Q: What does r²SCAN give for a substitutional yttrium atom in Rh (elemental rhodium) (remark: the same calculation in PBEsol missed its lab check)?
A: The elastic dipole P, with P_ij = P δ_ij (positive for expansion of the host) is 16.8 eV.

Task: estimate the r²SCAN result for Ag_{i} migration in AlN (aluminium nitride) (path: the lowest for long-range travel within one plane, charge +1) (remark: not checked against measurements).
Answer: lowest principal value of the elastic dipole difference, saddle point minus orientation-averaged ground state (positive = expansive) 1.5 eV, middle eigenvalue of ΔP = P_saddle − ⟨P_ground state⟩, with ⟨ ⟩ the average over orientations (positive for lattice expansion) 3.4 eV and max. principal value of the migration dipole tensor, transition state minus orientational average of the ground state (> 0 for expansion) 4.9 eV

Q: What does DFT-LDA give for polar orthorhombic (Pca21) Hf0.5Zr0.5O2 with Sr on 6.25% of the cation sites and compensating vacancies on 3.12% of the O sites (fully relaxed Hf15Zr15Sr2O62 supercell, one special quasi-random structure) (remark: not checked against measurements)?
A: The ε_∞ (mean) is 5.20.

Task: estimate the r2SCAN+rVV10 result for 2,2,6,6-tetramethyl-3,5-heptanedione (enol) adsorbed on W(110), with half a layer of O in threefold hollows (2×1) (undissociated, 0.59 molecules/nm²) (remark: not checked against measurements).
Answer: adsorbate binding energy E_b (more negative = stronger binding) -1.22 eV

Q: What does binary-encounter-Bethe (BEB) theory on Hartree-Fock orbitals with an ωB97M-V threshold give for gaseous HfF4(C2H4) (name: (ethylene)tetrafluorohafnium) (remark: not checked against measurements; Hartree-Fock's electronic state may differ from DFT's)?
A: The σ_max (total electron-impact ionization) is 11.2 Å² and the electron energy at the ionization cross section maximum is 106 eV.

Q: What does HSE06 on r2SCAN+rVV10 geometries give for Hf0.5Zr0.5O2 with the monoclinic P21/c structure and dual cation substitution by La (12.5%) and Nb (12.5%) (fully relaxed Hf12Zr12La4Nb4O64 supercell, one special quasi-random structure) (remark: not checked against measurements)?
A: The total energy difference with respect to the polar Pca2_1 polymorph is -21.0 meV per formula unit.

Q: What does RPBE//rev-vdW-DF2 give for the reaction ZrI2* + H* → ZrI* + HI* on Si-terminated ZrSi2(021) (axes c < a < b) (remark: probably too high; only an estimate, as no saddle converged; the top lies below the separated reactants or products)?
A: The activation energy relative to the separately adsorbed reactants is 1.68 eV.

Q: What does r2SCAN on r2SCAN+rVV10 geometries give for an O atom (in C3NiO3; bonded to C; O-C 1.14 Å) of reacted Ni(CO)4 (split into C3NiO3 (on Al and Ni) and CO (on Ni)) on pristine NiAl(110) (surface concentration Γ = 1.08 nm⁻²) (remark: other products may be lower)?
A: The initial-state Bader charge of O (no core hole) is -1.12 e.

Task: estimate the r2SCAN+rVV10 result for the reaction Ru(EtCp)2 → C14H17Ru* + H* (by C-H scission; Ru(EtCp)2 = bis(ethylcyclopentadienyl)ruthenium) at a full inhibitor layer of butylphosphonic acid (bound by BuPO3H2 → PC4H10O3* + ½ H2; 5.9 per nm²), less one molecule per cell, on clean molybdenum (110) surface (surface cell area 1.54 nm²) (remark: not checked against measurements; a structure isn't fully relaxed; from a constrained structure, not a true saddle; the reference layer relaxed to a lower form).
Answer: transition-state energy referenced to the reactants at infinite separation 3.62 eV, reaction barrier from the adsorbed state 4.28 eV and TS energy on the inhibited surface relative to that on the uninhibited surface, each at its best site 6.71 eV

Q: What does r2SCAN + Boltzmann transport with electron-phonon scattering give for Ag3O in P-31m (remark: this method missed its lab check; it has a gap, or nearly one, in some functional, so may be no metal)?
A: The electrical resistivity due to phonon scattering at 295 K, current along a is 67.8 uOhm cm, the phonon-limited electrical resistivity along c at 295 K is 42.7 uOhm cm, the 295 K lattice-scattering resistivity ρ_ph (harmonic mean over the three principal axes) is 56.7 uOhm cm and the electron mean free path at 295 K, ρλ/ρ_ph is 11.0 nm.

Q: What does CCSD(T)//ωB97X-D3(BJ) give for gaseous Si(NH2)3 (name: triamidosilicon) (remark: not checked against measurements)?
A: The VIE is 6.74 eV, the ionization energy (adiabatic) is 5.34 eV, the vertical electron affinity (VEA) is 0.31 eV, the EA (adiabatic) is 0.81 eV and the vertical detachment energy of the anion is 1.51 eV.

Q: What does r²SCAN give for (Y,Sc):Hf0.5Zr0.5O2, tetragonal P42/nmc, 6.25% Y plus 6.25% Sc cation-site substitution with compensating vacancies on 3.12% of O sites (fully relaxed Hf14Zr14Y2Sc2O62 supercell, one special quasi-random structure) (remark: not checked against measurements; the tetragonal cell is distorted, and is tetragonal only on average)?
A: The ε_∞ (mean) is 4.80.

Task: estimate the transition-state theory on rev-vdW-DF2//r2SCAN+rVV10 result for the reaction O-H* + Ru(tmm)(CO)3 → O-Ru(CO)3(tmm·H)* (Ru(tmm)(CO)3 = tricarbonyl(trimethylenemethane)ruthenium) at a full inhibitor layer of butylphosphonic acid (bound by BuPO3H2 + OH* → PC4H10O3* + H2O; 4.5 per nm²) on hydroxylated m-ZrO2(-111) surface (4.5 bridging OH/nm²) (surface cell area 1.33 nm², p = 10 Pa) (remark: not checked against measurements; a structure isn't fully relaxed; from a constrained structure, not a true saddle; other bonds change too; the reference layer relaxed to a lower form; with estimated vibrations).
Answer: log k (base 10, k in s⁻¹) for the surface reaction from the adsorbed state at 250 °C -57.6

Q: What does r2SCAN-D4//PBE0-D3(BJ) give for the gas-phase reaction Co(acac)2 + H2 → CoH(acac) + Hacac (acac: acetylacetonato) (remark: not checked against measurements; the saddle lies below the separated products; oxidative addition wasn't searched)?
A: The ΔH‡ (298 K), one step, relative to separated reactants is 114.5 kJ/mol.

Q: What does HSE06 on r2SCAN geometries (VASP) give for Ti on C's site at the intrinsic stacking fault on (111) in C in Fd-3m (charge 0) (remark: not checked against measurements)?
A: The E_seg at the site nearest the fault plane, negative for binding is -0.667 eV.

Q: What does RPBE//r2SCAN+rVV10 give for the reaction Cr* + Hhfac(g) → Cr(hfac)* + H* (on O) at a top Cr atom (originally bonded to 5 O) on pristine Cr2O3(01-12) surface (1.32 nm² supercell) (remark: not checked against measurements)?
A: The ligand-uptake reaction energy is -0.89 eV.

Task: estimate the r2SCAN+rVV10 result for the reaction Al-O + NH3 → Al-NH2 + H-O of one molecule with one Al-O bond in amorphous-phase Zr2Al2O7 (attack on Al with 5 O ligands, at one bond of length 1.85 Å selected for a low TS, leaving O attached to 1 Al and 3 Zr at 91°, 101° and 110° relative to the bond) (remark: a learned potential made the glass; other bonds change too; the attacked bond doesn't fully break).
Answer: ΔZPE‡ relative to the separated gas molecule and glass host 0.03 eV and ZPE(products) − ZPE(free reactant molecule) − ZPE(empty glass) 0.13 eV

Q: What does PBE0-D3(BJ)//ωB97X-D3(BJ) give for the gas-phase dissociative electron attachment e⁻ + NbMe → Nb + CH3⁻ (remark: not checked against measurements)?
A: The thermochemical threshold E_th(0 K) is 2.55 eV.

Q: What does r2SCAN (VASP) give for substitutional In solute on the Ge site at a coherent (111) twin boundary in Ge (germanium) in Fd-3m (q = -1) (remark: not checked against measurements)?
A: The E_seg at the site nearest the fault plane, negative for binding is -0.025 eV.

Task: estimate the RPBE//rev-vdW-DF2 result for CH4 adsorbed on Ru(0001) already carrying 5.9 I adatoms per square nanometre (supercell area of 1.02 nm²) (remark: the same calculation in rev-vdW-DF2 missed its lab check on clean surfaces).
Answer: adsorption energy ΔE_ads (exothermic negative) 0.15 eV and ΔΔE_ads vs. clean surface (positive = weaker binding) 0.04 eV

Q: What does r2SCAN ΔSCF on r2SCAN+rVV10 geometries give for a surface Ru atom (bonded to 6 Al and 4 Ru, and to C of the adsorbate; level with the adsorbate-free surface's top heavy atom) beside intact adsorbed COS on bare RuAl(110) (coverage 1.00 per nm²) (remark: its lab check passed, but had no case like this; its calibration, in a metal, may not carry over; at best metastable, as a reacted form is lower)?
A: The BE(Ru 3d5/2) relative to the Fermi edge with single-line experimental calibration is 278.91 eV.

Task: estimate the r²SCAN result for a Ge vacancy near the interface of SiO2 on Si0.75Ge0.25(001) strained to Si (2.1 Å into the Si0.75Ge0.25 from interface 1, at a site bonded to 1 Ge + 3 Si, Fermi level at the VBM of Si0.75Ge0.25, against Ge) (remark: one site in one model; the defect moves or rebonds away from this site; includes a wider rearrangement of the stack; not checked against measurements).
Answer: defect formation energy in charge state 0 1.93 eV

Task: estimate the optB88-vdW on rev-vdW-DF2 geometries result for an ordered monolayer of the phosphonic acid C10H6F17O3P (R-PO(OH)2 → RPO3H* + ½ H2, R = 1H,1H,2H,2H-perfluorodecyl) on bare Cu(100) (remark: not checked against measurements; a small difference, which magnifies errors).
Answer: ΔE per added molecule (2.25 → 2.63 molecules/nm², ΔE < 0 favorable) -4.1 eV and ΔE per added molecule (2.63 → 3.16 molecules/nm², ΔE < 0 favorable) -2.4 eV

Q: What does ωB97M-V/SMD//B3LYP-D4 give for the NH3-aided reaction of liquid water with Si(SiH3)3-Cl (a cluster model of silicon after a halogen etch) that breaks the Si-Cl bond (microsolvated by 3 extra waters, 1 mol/L etchant, associative route) (remark: this method missed its lab check; rough, as its top isn't a saddle)?
A: The Gibbs energy of activation at 25 °C taken as the largest increase from the reactants or any preceding minimum is 29.4 kJ/mol, the per-bond log10 TST rate (rate in s⁻¹) for 1 M etchant at T = 25 °C is 7.6 and the decimal logarithm of the second-order Eyring rate coefficient per bond in dm³ mol⁻¹ s⁻¹ at 25 °C and infinite dilution is 7.6.

Task: estimate the HSE result for substitutional carbon on the oxygen site in MgO (magnesium monoxide) (charge +2, spin 1, about C2v symmetry, nucleus: O with 6 Mg at 1.92 to 2.16 Å, 3.11 Å from the atom with the most spin, mean of 2 alike) (remark: this charge is never the stable one).
Answer: p-orbital spin population in the atom's PAW sphere 0.017 electrons

Task: estimate the GGA-PBEsol result for interstitial oxygen in Al3Zr (zirconium trialuminide) in Pm-3m (remark: not checked against measurements).
Answer: defect formation energy relative to the lowest-energy O site at the Al-rich limit where a native defect becomes spontaneous 0.36 eV, defect formation energy relative to the lowest-energy O site at the Zr-rich limit where a native defect becomes spontaneous 0.00 eV and relative formation energy of O (most stable site = 0) at chemical potentials midway between the two limits 0.00 eV

Task: estimate the transition-state theory on rev-vdW-DF2//r2SCAN+rVV10 result for the reaction Sb (adatom) + Si (top layer) → Sb (top layer) + Si (adatom) (an adatom's exchange into the top layer) on clean silicon (001) surface with a 2×1 reconstruction (2.36 nm² supercell) (remark: not checked against measurements; a bare dimer is flat rather than buckled in some state; its electronic state is in doubt; other bonds change too).
Answer: decadic logarithm of the kinetic constant for passing over the barrier, k in s⁻¹, at 400 °C 2.3, decadic logarithm of the kinetic constant for passing over the barrier, k in s⁻¹, at 600 °C 4.8, decadic logarithm of the kinetic constant for passing over the barrier, k in s⁻¹, at 800 °C 6.4 and decadic logarithm of the kinetic constant for passing over the barrier, k in s⁻¹, at 1000 °C 7.5

Q: What does B2GP-PLYP-D3(BJ)//ωB97X-D3(BJ) give for the gas-phase dissociation GaMe2(NMe2) → GaMe2 + NMe2 (remark: not checked against measurements)?
A: The bond dissociation energy at 0 K is 3.48 eV.

Task: estimate the r2SCAN-D4//PBE0-D3(BJ) result for the gas-phase reaction GaMe2(NHMe) → GaMe2 + NHMe (remark: not checked against measurements).
Answer: bond-breaking enthalpy at 298 K 336.9 kJ/mol

Q: What does r²SCAN give for a single C atom inserted into amorphous Ta2N (in one cell, at the most stable site, with nearby atoms Ta 2.24, Ta 2.28, Ta 2.31, Ta 2.37, Ta 2.40, Ta 2.41, Ta 2.54 Å away) (remark: a learned potential made the glass)?
A: The frequency of the lowest of three localized C vibrations with the host held fixed is 364 1/cm, the partial-Hessian vibrational frequency (only the C atom displaced, middle of three modes) is 495 1/cm and the ν_max of the three C modes (host fixed) is 538 1/cm.

Task: estimate the binary-encounter-Bethe (BEB) theory on Hartree-Fock orbitals with an ωB97M-V threshold result for gaseous CClBrI2 (name: bromochlorodiiodomethane) (remark: not checked against measurements).
Answer: electron-impact total ionization cross section (TICS) at 70 eV 18.4 Å², electron-impact total ionization cross section (TICS) at 100 eV 17.1 Å², electron-impact total ionization cross section (TICS) at 200 eV 12.8 Å², electron-impact total ionization cross section (TICS) at 500 eV 7.12 Å² and electron-impact total ionization cross section (TICS) at 1000 eV 4.23 Å²

Q: What does r2SCAN + T-matrix and Boltzmann transport give for substitutional erbium on the carbon site in 3C-carborundum (q = +3, off-site relaxation to a geometry resembling Er_i + neighboring vacancy, w/o free-carrier scattering) (remark: this method missed its lab check on dopants that give free carriers; the defect's scattering is probably a little low; may not be converged in the phonon mesh; rough, as it's largely extrapolated to long waves)?
A: The 300 K lattice thermal conductivity at a defect density of 1E21 cm-3 is 32.2 W m⁻¹ K⁻¹.